Computed values

Nb3WMo3 (Fmm2) by MACE-MPA-0 (machine-learned potential) (remark: without LO-TO splitting) -> highest phonon wavenumber at q = 0 (without LO–TO splitting) 237 1/cm
cubic BaCaRuBO6 (F-43m) by DFT-PBEsol (remark: not the ground state; doubtful; without LO-TO splitting) -> highest phonon wavenumber at q = 0 (without LO–TO splitting) 705 1/cm
hexagonal MgZrTe2 (P6_3/mmc) by SOGGA11 (remark: without LO-TO splitting) -> highest phonon wavenumber at q = 0 (without LO–TO splitting) 291 1/cm
tetragonal ordered Mg0.2Hg0.8Se0.4Te0.6 (I-4m2) by DFT-r2SCAN (remark: without LO-TO splitting) -> highest phonon wavenumber at q = 0 (without LO–TO splitting) 271 1/cm
TiNb2C2 (P4/mbm) by PET-OMat-S (machine-learned potential) (remark: without LO-TO splitting) -> highest phonon wavenumber at q = 0 (without LO–TO splitting) 545 1/cm
Li2HgGeTe2S2 (C2) by PET-OMAD-S+D3(BJ) (machine-learned potential) (remark: without LO-TO splitting) -> highest phonon wavenumber at q = 0 (without LO–TO splitting) 464 1/cm
rhombohedral ordered In0.5Al0.5Se (R-3m) by SevenNet-0 (machine-learned potential) (remark: without LO-TO splitting) -> highest phonon wavenumber at q = 0 (without LO–TO splitting) 321 1/cm
tetragonal CuW8 (I4/mmm) by EAM (force field) (remark: without LO-TO splitting) -> highest phonon wavenumber at q = 0 (without LO–TO splitting) 213 1/cm
Zr2I5Br (Amm2) by PET-OMat-S+D3(BJ) (machine-learned potential) (remark: without LO-TO splitting) -> highest phonon wavenumber at q = 0 (without LO–TO splitting) 219 1/cm
Y2PbC (P63/mmc) by SevenNet-l3i5 (machine-learned potential) (remark: without LO-TO splitting) -> highest phonon wavenumber at q = 0 (without LO–TO splitting) 398 1/cm
trigonal Hf3Ta2NbN6 (P3m1) by SevenNet-l3i5 (machine-learned potential) (remark: without LO-TO splitting) -> highest phonon wavenumber at q = 0 (without LO–TO splitting) 696 1/cm
Mg5BeSSe5 (R3) by DFT-r2SCAN (remark: without LO-TO splitting) -> highest phonon wavenumber at q = 0 (without LO–TO splitting) 437 1/cm